Zn3ScS4 (Cmmm), on the lattice of Mg3ScS4
functional: r2SCAN
density of states N(E) averaged over approximately E$_F$ ± 0.2 eV: 0.369 states/eV per atom

ZrNbW$_2$N$_2$ (Amm2)
functional: PBEsol
density of states N(E) averaged over approximately E$_F$ ± 0.2 eV: 0.608 states/eV per atom
direction-averaged Drude plasma frequency: 3.954 eV
direction-averaged resistivity scaling figure of merit (ρ$_{0λ}$): 11.31 10⁻¹⁶ Ω m²

VCuAl (P4/nmm)
functional: r2SCAN
density of states N(E) averaged over approximately E$_F$ ± 0.2 eV: 0.461 states/eV per atom
direction-averaged Drude plasma frequency: 4.626 eV
ħω_p,ab: 5.476 eV
intraband plasma energy for polarisation parallel to the c axis: 2.057 eV
direction-averaged resistivity scaling figure of merit (ρ$_{0λ}$): 11.55 10⁻¹⁶ Ω m²
(ρλ)_ab: 8.237 10⁻¹⁶ Ω m²

Heusler TiPd$_2$In
functional: r2SCAN
density of states N(E) averaged over approximately E$_F$ ± 0.2 eV: 0.800 states/eV per atom
average Fermi velocity: 3.373 10⁵ m/s

W$_2$Nb (Cmcm), +1.2% biaxial strain parallel to (100)
functional: HSE06
density of states N(E) averaged over approximately E$_F$ ± 0.2 eV: 0.374 states/eV per atom
strain energy per atom: 7.131 meV per atom
⟨σ$_∥$⟩ (tension positive): 5.894 GPa

RuNiZn$_2$ (P4/mmm)
functional: PBEsol+SOC
density of states N(E) averaged over approximately E$_F$ ± 0.2 eV: 0.941 states/eV per atom

TiAl$_2$Si (I4/mmm), lattice parameters set to ZrAl$_2$Si values
functional: HISS+SOC
density of states N(E) averaged over approximately E$_F$ ± 0.2 eV: 0.348 states/eV per atom
average Fermi velocity: 4.652 10⁵ m/s

Ti3Mo2Pt (P4/mmm), at 4 GPa
functional: rev-vdW-DF2
density of states N(E) averaged over approximately E$_F$ ± 0.2 eV: 0.990 states/eV per atom

Au$_2$Ag$_3$In (P$\bar{6}$m2)
functional: SOGGA
density of states N(E) averaged over approximately E$_F$ ± 0.2 eV: 0.265 states/eV per atom

Hf$_3$CO$_2$ (Immm), +1% biaxial strain parallel to (001)
functional: PBEsol
density of states N(E) averaged over approximately E$_F$ ± 0.2 eV: 0.334 states/eV per atom
strain energy per atom: 2.334 meV per atom
⟨σ$_∥$⟩ (tension positive): 2.908 GPa

LaCu (P6$_3$/mmc)
functional: MS-PBEl
density of states N(E) averaged over approximately E$_F$ ± 0.2 eV: 1.226 states/eV per atom
average Fermi velocity: 3.179 10⁵ m/s

InAl$_4$N$_2$As$_3$ (R3m)
functional: SOGGA11
density of states N(E) averaged over approximately E$_F$ ± 0.2 eV: 0.086 states/eV per atom